DFT results

hexagonal InAu$_{2}$Sb (P$\bar{6}$m2, no. 187), neutral Sb-on-In antisite, 32-atom supercell, referenced to the pure elements by WC (remark: doubtful: it includes the strain energy of another functional's geometry) => defect formation energy 0.7 eV
tetragonal ordered Sn$_{0.125}$Ge$_{0.875}$ (P$\bar{4}$m2, no. 115), neutral Ge vacancy (site 3 of 4), 32-atom cell, Ge-rich growth conditions by r2SCAN meta-GGA (remark: doubtful) => defect formation energy 2.6 eV
In4P3Sb (P1), neutral P vacancy (site 1 of 3), 32-atom cell, from the pure elements by DFT (PBEsol) => defect formation energy 2.4 eV
cubic ZrIr$_{7}$ (Fm$\bar{3}$m, no. 225), neutral H interstitial, 32-atom cell, Ir-rich growth conditions by optB88-vdW (remark: doubtful: it includes the strain energy of another functional's geometry) => defect formation energy 1.0 eV
tetragonal Pd$_{4}$Cu$_{3}$As (I4/mmm, no. 139), neutral As vacancy, 32-atom supercell, referenced to the pure elements by mBEEF (remark: doubtful: it includes the strain energy of another functional's geometry) => defect formation energy 1.5 eV
rhombohedral Hf$_{6}$TiN$_{7}$ (R$\bar{3}$, no. 148), neutral N vacancy (next to 6 Hf), 28-atom supercell, referenced to the pure elements by r2SCAN+SOC (remark: doubtful: it includes the strain energy of another functional's geometry) => defect formation energy 3.5 eV
monoclinic Ga$_{5}$AlAs$_{5}$Sb (Pm, no. 6), neutral F interstitial, 24-atom supercell, referenced to the pure elements by r2SCAN meta-GGA => defect formation energy -2.5 eV
hexagonal Mg$_{2}$Ni$_{3}$In (P6$_{3}$/mmc, no. 194), neutral Ni vacancy, 36-atom supercell, referenced to the pure elements by r2SCAN+rVV10 (remark: doubtful: it includes the strain energy of another functional's geometry) => defect formation energy 1.1 eV
tetragonal Ca$_{2}$MgPt$_{4}$Al$_{3}$ (P$\bar{4}$m2, no. 115), neutral Pt vacancy (site 3 of 3), 40-atom supercell, referenced to the pure elements by DFT-LDA (remark: doubtful: it includes the strain energy of another functional's geometry) => defect formation energy 2.7 eV
Ga3BAs4 (P1), neutral Ga vacancy (site 3 of 3), 32-atom cell, from the pure elements by DFT (PBEsol) => defect formation energy 2.5 eV
monoclinic In$_{8}$PAs$_{6}$Sb (Cm, no. 8), neutral Sb-on-As antisite (site 5 of 6), 32-atom supercell, referenced to the pure elements by BEEF-vdW (remark: doubtful: it includes the strain energy of another functional's geometry) => defect formation energy 0.6 eV
triclinic In$_{6}$N$_{2}$PAs$_{3}$ (P1, no. 1), neutral P-on-As antisite (site 2 of 3), 24-atom supercell, referenced to the pure elements by HSE06 hybrid DFT (remark: doubtful: it includes the strain energy of another functional's geometry) => defect formation energy 0.1 eV
H-type lanthanum disilicate, neutral La vacancy (site 1 of 4), 44-atom supercell, referenced to the pure elements by DFT (PBEsol) => defect formation energy 14.9 eV
rhombohedral Al$_{6}$As$_{5}$Sb (R3, no. 146), neutral native Sb interstitial, 48-atom supercell, referenced to the pure elements by r2SCAN+D3(BJ) (remark: doubtful: it includes the strain energy of another functional's geometry) => defect formation energy 3.7 eV
monoclinic HgZnSSe (Pm, no. 6), neutral S-on-Se antisite (next to 3 Hg and 1 Zn), 32-atom supercell, referenced to the pure elements by DFT (PBEsol) => defect formation energy -0.2 eV
monoclinic Ti$_{3}$NbCo$_{8}$ (Cm, no. 8), neutral Ti vacancy (next to 12 Co, 3 Nb and 1 Ti), 36-atom supercell, referenced to the pure elements by SevenNet-l3i5 (machine-learned potential) => defect formation energy 2.7 eV